Simulation summary

a-SiO2 (4.1 OH/nm²), reaction O-H* + RuCp2 → O-Ru(C5H5)* + CpH (RuCp2 = bis(cyclopentadienyl)ruthenium), 1.45 nm² supercell, gas pressure 10 Pa
functional: transition-state theory on HSE06-D3(BJ)//r2SCAN+rVV10
remark: not checked against measurements; includes a surface proton's move; one patch of a glass that a learned potential made; the reference surface relaxed to a lower form; the slab has a lower form
Arrhenius-form activation energy for release of the gaseous product from the surface at 250 °C: 0.81 eV
log10 of the first-order rate constant for desorption of the gaseous product in s⁻¹ at 250 °C: 10.2

amorphous Si3N4 surface with 4.3 NH2 nm⁻² and 4.3 NH nm⁻², reaction Ru(tmm)(CO)3 → Ru(tmm)(CO)2* + CO (Ru(tmm)(CO)3 = tricarbonyl(trimethylenemethane)ruthenium) at a full inhibitor layer of hexafluoroacetylacetone (enol) (bound by Hhfac + NH2* → C5HO2F6* + NH3; 1.7 per nm²), less one molecule per cell,, 1.16 nm² supercell, gas pressure 10 Pa
functional: transition-state theory on ωB97M-V//r2SCAN+rVV10
remark: not checked against measurements; its edge-sharing tetrahedra may be unusually reactive; one patch of a glass that a learned potential made; the slab has a lower form; with estimated vibrations
Arrhenius-form activation energy for release of the gaseous product from the surface at 250 °C: 0.16 eV
log10 of the first-order rate constant for desorption of the gaseous product in s⁻¹ at 250 °C: 12.7

a-HfO2 (6.7 OH/nm²), reaction C4H10O3P* + H* → BuPO3H2 at a full inhibitor layer of butylphosphonic acid (bound by BuPO3H2 + OH* → PC4H10O3* + H2O; 3.3 per nm²), 1.19 nm² surface unit cell
functional: transition-state theory on HSE06-D3(BJ)//r2SCAN+rVV10
remark: r2SCAN+rVV10 missed its lab check on layers' densities and losses; one patch of a glass that a learned potential made; other bonds change too; with estimated vibrations
Arrhenius-form activation energy for release of the gaseous product from the surface at 250 °C: 3.15 eV
log10 of the first-order rate constant for desorption of the gaseous product in s⁻¹ at 250 °C: -9.4

surface product of Mo(NMe2)4 + O-H* → O-Mo(NMe2)3* + NHMe2 on a-Al2O3 with 7.2 OH sites per square nanometer, reaction Mo(NMe2)3* + H2 → MoH(NMe2)2* + HNMe2, 1.11 nm² supercell, gas pressure 10 Pa
functional: transition-state theory on r2SCAN+rVV10
remark: not checked against measurements; one patch of a glass that a learned potential made; the path was followed in a higher electronic state; the precursor's own reaction is doubtful; the slab has a lower form
Arrhenius-form activation energy for release of the gaseous product from the surface at 250 °C: 1.42 eV
log₁₀ of the Arrhenius prefactor for desorption of the gaseous reaction product, in s⁻¹, at 250 °C: 18.4
log10 of the first-order rate constant for desorption of the gaseous product in s⁻¹ at 250 °C: 4.7

a-TiO2 (4.1 OH/nm²), reaction O-[C6H11]* + Ru(EtCp)2 → O-Ru(EtCp)* + [C6H11]EtCp (Ru(EtCp)2 = bis(ethylcyclopentadienyl)ruthenium) at a full inhibitor layer of 3-hexyne (bound by hexyne + H* → C6H11*; 2.7 per nm²), 1.46 nm² supercell, gas pressure 10 Pa
functional: transition-state theory on r2SCAN+rVV10
remark: not checked against measurements; one patch of a glass that a learned potential made; the separated products may be too high; with estimated vibrations
Arrhenius-form activation energy for release of the gaseous product from the surface at 250 °C: 0.92 eV
log₁₀ of the Arrhenius prefactor for desorption of the gaseous reaction product, in s⁻¹, at 250 °C: 16.9
log10 of the first-order rate constant for desorption of the gaseous product in s⁻¹ at 250 °C: 8.1